Calculated properties

MgAgCl3(11-20) surface (#148), 13.0 Å thick
functional: r2SCAN+D4
calculated bandgap: 3.43 eV